Computed values

Q: What does HSE06 give for a Ga_Ge center in FeSi-type RuGe?
A: The (0/-1) CTL above the VBM is 0.00 eV and the (0/-1) CTL below the CBM is 0.61 eV.